Relaxed structures from a DFT study of C on Si's site next to Ge on Si's site in SiO2 (P3221)

They can include metastable forms and reference structures, such as a clean host or a free molecule. Learned potentials proposed many of the starting structures, and made any amorphous part.

A periodic cell (CGeO96Si46, charge +1, net moment 1 μB), relaxed in HSE06:
144
Lattice="-12.4556 4.3147 0 -2.4911 -12.9442 0 7.4733 4.3147 10.9336" pbc="T T T"
Ge -13.701 -6.412 0.01
Si -6.149 -2.096 0.009
Si -8.671 2.271 0.008
Si -1.227 -2.063 0.059
O -2.246 -6.299 0.642
O -4.742 -10.385 0.684
O -7.247 -6.029 0.681
O -12.209 -5.913 0.684
O -9.724 -1.82 0.674
O -4.748 -1.775 0.733
O -12.252 2.521 0.741
O -7.26 2.57 0.725
O -4.785 -6.869 1.069
O -9.755 -6.737 1.104
O -12.198 -2.586 1.105
O -7.234 -2.531 1.117
O -9.748 1.797 1.108
O -4.757 1.85 1.119
O -2.322 -11.28 1.212
O -2.287 -2.536 1.183
Si -6.208 -6.56 1.79
Si -1.163 -6.647 1.809
Si -11.169 -6.469 1.825
Si -8.662 -2.261 1.806
Si -11.161 2.055 1.834
Si -6.19 2.068 1.822
Si -3.757 -10.895 1.863
Si -3.721 -2.264 1.874
O -6.74 -7.939 2.417
O -1.642 -7.998 2.54
O -11.721 -7.842 2.462
O -9.141 -3.619 2.525
O 0.824 -3.625 2.545
O -6.662 0.676 2.474
O -1.819 0.709 2.532
O -4.243 -3.618 2.573
O -1.042 -5.449 2.881
O -8.545 -1.099 2.919
O 1.446 -1.091 2.934
O -3.566 -9.73 2.953
O -6.04 -5.461 2.954
O -11.032 -5.357 2.984
O -3.622 -1.123 3.005
O -6.051 3.176 2.984
Si -7.579 -8.638 3.602
Si -0.124 -4.345 3.631
Si -7.581 -0.009 3.607
Si -10.078 4.343 3.616
Si -2.601 -8.651 3.667
Si -10.032 -4.295 3.682
Si -5.151 -4.338 3.699
Si -2.676 -0.019 3.686
O -3.519 -7.515 4.334
O -1.098 -3.266 4.326
O -8.496 1.101 4.332
O -8.51 -7.568 4.357
O -3.589 1.069 4.437
O 1.44 1.087 4.382
O -6.118 -3.281 4.453
O -10.869 -3.175 4.476
O -4.035 3.661 4.638
O -9.077 -5.035 4.744
O -6.635 -0.714 4.708
O -1.668 -0.717 4.728
O -9.084 3.644 4.682
O -1.679 -9.345 4.788
O -4.2 -5.029 4.802
O 0.815 -5.016 4.766
Si -1.188 -2.086 5.424
Si -8.645 2.28 5.416
Si -3.586 2.337 5.43
Si -8.619 -6.4 5.458
Si -3.673 -6.391 5.481
Si -6.175 -2.039 5.487
Si 1.335 2.25 5.494
Si 1.337 -6.32 5.551
O -7.188 -6.151 6.147
O -4.727 -1.813 6.147
O 0.256 -1.832 6.082
O -7.222 2.544 6.146
O -2.127 2.559 6.068
O -2.251 -6.107 6.179
O 2.778 2.523 6.153
O 2.701 -5.966 6.379
O 2.746 -2.485 6.541
O -4.719 -6.912 6.597
O 0.244 -6.812 6.622
O -2.227 -2.511 6.58
O -4.634 2.055 6.62
O -7.191 6.108 6.589
O -7.231 -2.335 6.692
O 0.31 1.798 6.654
Si 1.307 -2.24 7.227
Si -6.102 2.186 7.233
Si -6.146 -6.618 7.282
Si -1.189 -6.55 7.309
Si -3.656 -2.259 7.268
Si -1.152 2.084 7.266
Si 3.84 2.079 7.281
Si -8.643 -2.177 7.409
O -6.562 0.686 7.767
O -1.709 0.729 7.934
O -1.661 -7.913 8.019
O -4.112 -3.635 7.975
O 0.829 -3.58 7.987
O 3.357 0.731 8.017
O -4.187 5.003 8.029
O 3.382 -7.842 8.138
O 1.417 -1.042 8.301
O -6.006 -5.434 8.365
O -1.062 -5.373 8.407
O -3.559 -1.092 8.38
O -1.075 3.245 8.383
O 3.982 3.269 8.361
O -6.081 3.231 8.451
O 3.928 -5.347 8.666
Si -5.074 -4.33 9.057
Si -0.117 -4.271 9.1
Si -2.621 0.029 9.062
Si 2.417 -0.044 9.066
Si -0.109 4.31 9.111
Si 2.377 -8.607 9.162
Si -5.125 4.331 9.155
C 4.41 -4.599 9.574
O -6.084 -3.193 9.646
O 1.414 -7.509 9.834
O 3.808 -3.495 9.804
O -1.05 -3.179 9.828
O -3.576 1.123 9.763
O -1.023 5.415 9.847
O 1.538 0.994 9.916
O -6.072 5.424 9.861
O 3.385 -0.927 10.029
O -4.2 -4.993 10.236
O 0.841 -4.973 10.2
O -1.673 -0.646 10.178
O 0.832 3.543 10.173
O -7.03 -0.585 10.288
O -4.203 3.624 10.271
O 5.754 3.621 10.297
Si 1.284 -6.335 10.932
Si 3.793 -2.186 10.911
Si -1.198 -1.995 10.914
Si -3.681 2.245 10.919

A periodic cell (CGeO96Si46), relaxed in HSE06:
144
Lattice="-12.4556 4.3147 0 -2.4911 -12.9442 0 7.4733 4.3147 10.9336" pbc="T T T"
Si -6.16 -2.083 0.007
Si -1.178 -2.058 0
Si -8.674 -6.384 0.053
O -4.796 -10.363 0.729
O -7.225 -6.188 0.728
O -2.238 -6.208 0.672
O -12.18 -5.936 0.676
O -9.7 -1.82 0.677
O -4.737 -1.793 0.696
O -12.213 2.514 0.71
O -7.264 2.615 0.688
O -4.729 -6.995 0.953
O -2.317 -11.12 1.1
O -12.184 -2.534 1.136
O -7.216 -2.526 1.141
O -2.251 -2.493 1.122
O -9.721 1.8 1.105
O -4.789 1.818 1.068
O -9.748 -6.763 1.194
Si -3.726 -10.84 1.83
Si -6.089 -6.662 1.773
Si -1.164 -6.594 1.816
Si -8.65 -2.258 1.819
Si -3.676 -2.234 1.825
Si -11.139 2.06 1.823
Si -6.199 2.096 1.782
Si -11.191 -6.46 1.851
O -6.701 0.721 2.446
O -11.718 -7.823 2.533
O -9.137 -3.613 2.535
O -11.605 0.694 2.537
O -1.724 0.751 2.549
O -6.557 -7.997 2.557
O -1.637 -7.945 2.552
O -4.139 -3.584 2.567
O -5.89 -5.48 2.857
O -1.033 -5.412 2.91
O -8.539 -1.091 2.926
O -3.578 -1.059 2.919
O 1.456 -1.092 2.93
O -6.028 3.221 2.921
O -3.558 -9.697 2.95
O -11.059 -5.32 2.996
Si -7.565 -8.647 3.643
Si -5.069 -4.339 3.645
Si -0.102 -4.314 3.64
Si -7.565 0.001 3.598
Si -2.591 -8.627 3.658
Si -10.048 -4.268 3.691
Si -2.652 0.029 3.652
Si -10.079 4.33 3.652
O -8.503 -7.51 4.284
O -1.057 -3.204 4.314
O -3.527 -7.525 4.361
O -6.056 -3.288 4.381
O -8.471 1.083 4.366
O -3.611 1.088 4.393
O 1.419 1.054 4.423
O -10.853 -3.125 4.486
O -6.561 -0.714 4.636
O -1.712 -0.689 4.744
O -9.097 3.608 4.718
O -1.661 -9.341 4.761
O -9.098 -5.011 4.756
O -4.15 -5.018 4.784
O 0.82 -4.976 4.79
O -4.251 3.583 4.833
Si -8.644 -6.394 5.434
Si -6.144 -2.052 5.427
Si -1.205 -2.051 5.431
Si -3.672 -6.384 5.488
Si -8.68 2.239 5.467
Si -3.781 2.21 5.537
Si 1.283 2.246 5.498
Si 1.369 -6.274 5.575
O -4.719 -1.809 6.14
O 0.205 -1.748 6.136
O -7.229 -6.157 6.159
O -2.246 -6.127 6.188
O 2.699 2.511 6.214
O -7.323 2.478 6.3
O -2.365 2.483 6.253
O 2.72 -5.889 6.387
O 2.644 -2.557 6.503
O -7.246 6.07 6.516
O -4.743 -6.871 6.595
O 0.264 -6.787 6.634
O -2.245 -2.543 6.559
O -7.238 -2.357 6.571
O -4.86 1.701 6.634
O 0.178 1.826 6.591
Si -6.176 -6.617 7.287
Si -1.18 -6.568 7.312
Si -3.665 -2.283 7.266
Si 1.262 -2.227 7.251
Si -1.235 2.062 7.321
Si 3.832 2.093 7.28
Si -8.569 -2.047 7.414
Si -6.258 1.973 7.399
O -4.145 -3.666 7.94
O -1.649 -7.945 8.006
O 0.728 -3.545 8.004
O -1.656 0.685 8.039
O -4.2 4.97 7.993
O 3.421 -7.732 8.121
O -6.742 0.566 8.082
O 3.378 0.774 8.079
O 1.468 -1.041 8.319
O 4.058 3.325 8.291
O -6.05 -5.442 8.386
O -1.094 -5.405 8.425
O -3.52 -1.144 8.405
O -1.091 3.244 8.41
O -6.057 3.135 8.497
O 4.141 -5.281 8.621
Si 2.451 -8.555 9.11
Si -5.123 -4.306 9.054
Si -0.165 -4.29 9.121
Si -2.598 -0.034 9.13
Si 2.422 -0.016 9.107
C -7.538 0.07 9.104
Si -5.109 4.276 9.135
Si -0.115 4.317 9.113
O 4.066 -3.267 9.589
O -6.081 -3.135 9.621
O 1.452 -7.526 9.839
O -3.553 1.062 9.824
O -6.035 5.389 9.841
O -1.022 5.451 9.815
O -1.124 -3.245 9.883
O 1.473 1.033 9.877
O 3.352 -0.825 10.145
O -6.717 -0.352 10.146
O -4.238 -4.974 10.227
O 0.823 -4.987 10.187
O -4.144 3.599 10.234
O 0.808 3.574 10.207
O 5.837 3.618 10.207
O -1.653 -0.709 10.25
Si 3.865 -2.196 10.818
Ge -6.223 -1.899 10.818
Si 1.286 -6.342 10.918
Si -3.662 2.23 10.932
Si -1.204 6.615 10.917

A periodic cell (CGeO96Si46, charge +1, net moment 1 μB), relaxed in DD-r2SCAN (41.7% exact exchange):
144
Lattice="-12.2604 4.2471 0 -2.4521 -12.7414 0 7.3562 4.2471 10.7833" pbc="T T T"
Si -6.087 -10.459 0.001
Ge -13.476 -6.285 0.002
Si -6.047 -2.031 0.007
Si -1.196 -2.008 0.049
Si -8.527 2.266 0.002
O -4.628 -10.218 0.638
O -2.172 -6.187 0.596
O -7.088 -5.946 0.633
O -11.98 -5.82 0.643
O -9.531 -1.791 0.629
O -4.626 -1.742 0.676
O -12.012 2.482 0.681
O -7.101 2.542 0.668
O -4.666 -6.775 1.097
O -9.561 -6.629 1.125
O -11.969 -2.544 1.128
O -7.075 -2.481 1.146
O -9.546 1.774 1.131
O -4.641 1.83 1.15
O -2.244 -11.08 1.225
O -2.205 -2.486 1.198
Si -3.692 -10.746 1.834
Si -1.142 -6.561 1.784
Si -6.1 -6.483 1.768
Si -10.985 -6.38 1.801
Si -8.517 -2.243 1.784
Si -3.652 -2.243 1.841
Si -10.975 2.006 1.805
Si -6.089 2.027 1.796
O -6.654 -7.855 2.361
O -11.559 -7.747 2.399
O -6.594 0.64 2.402
O -1.81 0.65 2.448
O -1.657 -7.912 2.461
O -9.015 -3.601 2.459
O -4.199 -3.598 2.489
O 0.783 -3.602 2.471
O -5.976 -5.407 2.942
O -1.059 -5.397 2.879
O -8.445 -1.113 2.916
O 1.393 -1.102 2.923
O -3.554 -9.619 2.955
O -10.888 -5.299 2.977
O -3.6 -1.136 2.993
O -5.996 3.103 2.977
Si -7.508 -8.487 3.558
Si -2.602 -8.512 3.613
Si -5.098 -4.263 3.637
Si -0.163 -4.264 3.579
Si -9.91 -4.212 3.633
Si -7.501 0.003 3.556
Si -2.671 -0.007 3.625
Si -9.956 4.285 3.566
O -8.43 -7.378 4.238
O -3.505 -7.356 4.233
O -1.126 -3.157 4.214
O -8.406 1.131 4.233
O -6.046 -3.179 4.344
O -3.565 1.123 4.309
O 1.376 1.119 4.281
O -10.74 -3.057 4.356
O -4.041 3.665 4.647
O -8.979 -4.89 4.74
O 0.755 -4.873 4.747
O -1.688 -0.65 4.707
O -6.56 -0.645 4.678
O -8.978 3.637 4.66
O -1.686 -9.146 4.756
O -4.159 -4.903 4.763
Si -1.176 -2.022 5.343
Si -8.51 2.272 5.344
Si -8.49 -6.265 5.382
Si -3.614 -6.263 5.399
Si -6.073 -1.976 5.405
Si 1.31 2.246 5.415
Si -3.542 2.328 5.358
Si 1.314 -6.18 5.471
O -7.045 -6.055 6.023
O -4.619 -1.771 6.027
O 0.281 -1.798 5.952
O -7.076 2.499 6.029
O -2.078 2.528 5.959
O 2.762 2.493 6.032
O -2.179 -6.007 6.051
O -9.567 -1.602 6.251
O -4.612 -6.796 6.536
O -2.16 -2.476 6.52
O 2.732 -2.442 6.489
O -7.049 6.009 6.531
O 0.277 -6.704 6.566
O -7.085 -2.305 6.621
O 0.326 1.776 6.588
O -4.535 1.98 6.562
Si 1.278 -2.229 7.12
Si -6.004 2.115 7.136
Si -6.052 -6.539 7.178
Si -1.17 -6.472 7.203
Si -3.599 -2.247 7.166
Si -1.143 2.032 7.164
Si 3.775 2.024 7.177
Si -8.501 -2.148 7.3
O -6.475 0.615 7.644
O -4.092 -3.622 7.816
O 0.774 -3.572 7.827
O -1.717 0.677 7.784
O -1.671 -7.836 7.858
O 3.26 0.674 7.854
O -4.155 4.876 7.873
O 3.287 -7.742 7.981
O 1.342 -1.072 8.223
O -5.956 -5.393 8.29
O -1.085 -5.336 8.33
O -3.532 -1.122 8.306
O -1.099 3.152 8.306
O 3.882 3.174 8.285
O -6.012 3.126 8.366
O 3.848 -5.291 8.574
Si -5.037 -4.265 8.928
Si -2.611 0.025 8.938
Si 2.332 -0.046 8.935
Si 2.305 -8.469 9.031
Si -0.154 -4.209 8.97
Si -0.147 4.245 8.981
Si -5.077 4.255 9.024
C 4.326 -4.517 9.445
O -6.019 -3.11 9.485
O 3.733 -3.418 9.648
O -3.553 1.135 9.6
O 1.357 -7.358 9.673
O -1.07 -3.094 9.653
O 1.47 1.026 9.733
O -6.009 5.369 9.687
O -1.043 5.378 9.666
O 3.292 -0.878 9.926
O -4.165 -4.869 10.124
O 0.801 -4.854 10.089
O -1.666 -0.593 10.071
O 0.786 3.541 10.074
O -6.924 -0.55 10.156
O -4.16 3.601 10.16
O 5.649 3.605 10.176
Si 3.742 -2.136 10.762
Si -1.171 -1.943 10.762
Si -3.617 2.228 10.77

A periodic cell (CGeO96Si46), relaxed in DD-r2SCAN (41.7% exact exchange):
144
Lattice="-12.2604 4.2471 0 -2.4521 -12.7414 0 7.3562 4.2471 10.7833" pbc="T T T"
Si -8.533 -6.257 0.041
Si -6.052 -2.021 0.008
Si -1.149 -1.995 -0.001
O -2.164 -6.1 0.628
O -11.947 -5.847 0.631
O -9.511 -1.79 0.637
O -4.614 -1.759 0.648
O -7.1 2.567 0.637
O -4.673 -10.199 0.674
O -7.074 -6.086 0.669
O -11.973 2.481 0.658
O -4.617 -6.895 0.975
O -2.234 -10.928 1.126
O -2.167 -2.453 1.145
O -9.522 1.776 1.13
O -4.663 1.794 1.119
O -9.554 -6.665 1.203
O -11.956 -2.504 1.153
O -7.059 -2.473 1.165
Si -5.994 -6.582 1.744
Si -3.661 -10.693 1.804
Si -1.141 -6.517 1.788
Si -11.004 -6.382 1.82
Si -8.507 -2.243 1.797
Si -3.605 -2.225 1.799
Si -10.954 2.009 1.798
Si -6.097 2.039 1.767
O -6.627 0.665 2.379
O -6.501 -7.915 2.478
O -1.646 -7.872 2.468
O -11.551 -7.743 2.458
O -9.011 -3.6 2.467
O -4.1 -3.581 2.477
O -11.456 0.647 2.464
O -1.728 0.691 2.466
O -5.836 -5.438 2.857
O -1.046 -5.374 2.908
O -8.44 -1.114 2.929
O -3.551 -1.095 2.926
O 1.404 -1.11 2.928
O -5.984 3.129 2.93
O -3.542 -9.591 2.956
O -10.909 -5.275 2.983
Si -7.488 -8.512 3.594
Si -2.589 -8.49 3.604
Si -5.022 -4.271 3.587
Si -9.919 -4.2 3.64
Si -0.138 -4.244 3.588
Si -7.488 0.007 3.553
Si -2.64 0.026 3.6
Si -9.953 4.27 3.601
O -8.404 -7.353 4.193
O -3.506 -7.355 4.247
O -1.085 -3.117 4.212
O -5.989 -3.186 4.269
O -8.387 1.118 4.258
O -3.584 1.112 4.291
O 1.363 1.096 4.311
O -10.718 -3.031 4.373
O -6.501 -0.649 4.627
O -1.672 -9.139 4.741
O -8.988 -4.891 4.739
O -1.706 -0.633 4.716
O -8.989 3.605 4.701
O -4.118 -4.892 4.753
O 0.773 -4.848 4.761
O -4.209 3.57 4.798
Si -8.499 -6.272 5.364
Si -3.606 -6.256 5.404
Si -6.044 -1.997 5.35
Si -1.181 -1.998 5.353
Si -8.535 2.233 5.393
Si 1.274 2.244 5.42
Si 1.351 -6.149 5.492
Si -3.706 2.202 5.456
O -7.066 -6.062 6.033
O -4.607 -1.778 6.016
O 0.25 -1.737 6.002
O -2.167 -6.026 6.054
O -2.271 2.451 6.112
O 2.709 2.484 6.075
O -7.149 2.435 6.16
O -9.54 -1.539 6.253
O -4.621 -6.766 6.536
O -2.168 -2.497 6.508
O 2.657 -2.507 6.472
O -7.082 -2.342 6.516
O 0.232 1.796 6.545
O -7.082 5.974 6.478
O 0.299 -6.683 6.577
O -4.726 1.679 6.584
Si -6.064 -6.538 7.185
Si -1.156 -6.489 7.204
Si -3.603 -2.266 7.165
Si 1.245 -2.225 7.152
Si -1.202 2.006 7.214
Si 3.776 2.033 7.179
Si -8.428 -2.033 7.308
Si -6.143 1.927 7.294
O -1.66 -7.863 7.848
O -4.109 -3.645 7.797
O 0.693 -3.552 7.846
O -4.149 4.85 7.85
O -6.655 0.531 7.944
O -1.663 0.628 7.876
O 3.272 0.705 7.904
O 3.322 -7.64 7.972
O 3.953 3.219 8.234
O -5.98 -5.397 8.304
O -1.111 -5.366 8.344
O -3.504 -1.16 8.325
O 1.383 -1.077 8.255
O -1.103 3.145 8.335
O -5.992 3.063 8.409
O 4.057 -5.222 8.523
Si -5.07 -4.242 8.93
Si 2.368 -8.418 8.992
Si -0.2 -4.226 8.991
Si -2.593 -0.029 8.998
Si 2.339 -0.025 8.977
C -7.436 0.067 8.975
Si -5.058 4.218 9.009
Si -0.145 4.247 8.984
O 3.987 -3.197 9.434
O -6.01 -3.063 9.468
O -3.526 1.097 9.644
O -1.041 5.397 9.643
O 1.379 -7.366 9.673
O -1.14 -3.143 9.692
O 1.42 1.057 9.708
O -5.969 5.358 9.66
O 3.27 -0.787 10.03
O -6.624 -0.329 10.016
O -4.188 -4.86 10.116
O 0.764 -4.865 10.097
O -1.66 -0.648 10.143
O -4.114 3.589 10.138
O 0.778 3.566 10.1
O 5.716 3.616 10.114
Si 3.812 -2.149 10.666
Ge -6.112 -1.854 10.67
Si 1.267 -6.217 10.778
Si -3.599 2.22 10.782
Si -1.173 6.531 10.765

A periodic cell (CGeO96Si46, charge +1, net moment 1 μB), relaxed in r2SCAN:
144
Lattice="-12.2978 4.2601 0 -2.4596 -12.7802 0 7.3787 4.2601 10.8319" pbc="T T T"
Si -6.102 -10.485 0.005
Si -6.06 -2.02 0.008
Si -1.188 -2.005 0.043
Si -8.546 2.287 0.001
O -4.618 -10.245 0.623
O -2.15 -6.185 0.58
O -7.078 -5.959 0.611
O -11.979 -5.827 0.616
O -9.529 -1.786 0.611
O -7.093 2.562 0.647
O -4.609 -1.736 0.652
O -12.017 2.498 0.657
O -4.65 -6.811 1.132
O -9.56 -6.662 1.155
O -11.976 -2.555 1.159
O -7.065 -2.496 1.179
O -2.181 -2.504 1.22
O -9.544 1.771 1.161
O -4.629 1.821 1.184
O -2.218 -11.121 1.256
Si -3.695 -10.788 1.842
Si -1.138 -6.587 1.795
Si -6.112 -6.515 1.779
Si -11.011 -6.413 1.809
Si -8.535 -2.262 1.794
Si -3.652 -2.258 1.844
Si -11 2.002 1.812
Si -6.103 2.025 1.807
O -1.665 -7.965 2.447
O -6.68 -7.905 2.354
O -11.596 -7.8 2.389
O -9.045 -3.644 2.447
O -6.626 0.619 2.394
O -1.81 0.622 2.437
O -4.211 -3.637 2.469
O 0.783 -3.642 2.459
O -1.086 -5.43 2.92
O -3.588 -9.664 2.99
O -6.016 -5.439 2.977
O -10.944 -5.333 3.009
O -3.628 -1.156 3.024
O -8.493 -1.138 2.957
O 1.376 -1.124 2.961
O -6.037 3.098 3.013
Si -7.545 -8.51 3.578
Si -2.62 -8.536 3.627
Si -5.121 -4.273 3.648
Si -0.175 -4.273 3.596
Si -9.954 -4.223 3.648
Si -7.54 0.003 3.575
Si -2.687 -0.005 3.641
Si -9.997 4.297 3.584
O -8.482 -7.379 4.237
O -3.536 -7.357 4.225
O -1.151 -3.143 4.21
O -8.466 1.147 4.233
O -6.081 -3.165 4.335
O -10.8 -3.043 4.342
O -3.596 1.148 4.301
O 1.357 1.14 4.281
O -6.584 -0.613 4.724
O -9.007 3.674 4.706
O -4.062 3.707 4.695
O -1.694 -9.143 4.798
O -9.017 -4.873 4.79
O -4.171 -4.887 4.802
O 0.75 -4.854 4.795
O -1.7 -0.621 4.756
Si -8.514 -6.27 5.409
Si -3.618 -6.27 5.419
Si -6.084 -1.97 5.428
Si -1.175 -2.016 5.37
Si -8.538 2.283 5.373
Si -3.547 2.345 5.383
Si 1.318 2.265 5.44
Si 1.322 -6.187 5.493
O -7.043 -6.06 6.029
O -4.606 -1.764 6.034
O 0.307 -1.792 5.96
O -7.069 2.5 6.034
O -2.059 2.544 5.966
O 2.795 2.513 6.037
O -2.158 -6.015 6.054
O -9.568 -1.592 6.252
O -4.601 -6.825 6.58
O 0.305 -6.737 6.616
O -2.14 -2.496 6.574
O 2.764 -2.457 6.55
O 0.351 1.775 6.64
O -4.519 1.975 6.617
O -7.046 6.018 6.587
O -7.08 -2.333 6.667
Si -6.065 -6.571 7.207
Si -1.168 -6.505 7.233
Si -3.605 -2.265 7.2
Si 1.282 -2.248 7.158
Si -1.142 2.028 7.198
Si 3.788 2.018 7.21
Si -6.014 2.093 7.177
Si -8.52 -2.166 7.327
O -6.521 0.592 7.642
O -4.112 -3.663 7.829
O 0.768 -3.618 7.84
O -1.727 0.65 7.798
O -1.682 -7.893 7.866
O 3.258 0.641 7.859
O -4.172 4.857 7.878
O 3.285 -7.793 7.987
O 1.314 -1.098 8.293
O -5.994 -5.437 8.355
O -1.113 -5.377 8.392
O -3.563 -1.146 8.369
O -6.049 3.108 8.426
O -1.125 3.142 8.37
O 3.864 3.16 8.351
O 3.842 -5.329 8.63
Si -5.066 -4.282 8.969
Si -0.169 -4.227 9.012
Si -2.629 0.023 8.981
Si 2.319 -0.044 8.975
Si -0.161 4.261 9.022
Si 2.298 -8.498 9.071
Si -5.1 4.263 9.061
C 4.335 -4.519 9.482
O -6.075 -3.111 9.495
O -3.584 1.153 9.627
O 1.337 -7.368 9.698
O 3.722 -3.407 9.671
O -1.099 -3.089 9.674
O 1.444 1.059 9.747
O -6.045 5.4 9.703
O -1.072 5.421 9.68
O 3.294 -0.844 10.002
O -1.671 -0.568 10.14
O -4.184 -4.85 10.196
O 0.796 -4.845 10.16
O -6.929 -0.508 10.203
O -4.171 3.639 10.225
O 0.78 3.592 10.151
O 5.668 3.643 10.238
Si 3.762 -2.127 10.817
Ge -6.128 -2.037 10.825
Si -1.166 -1.942 10.811
Si -3.618 2.245 10.82
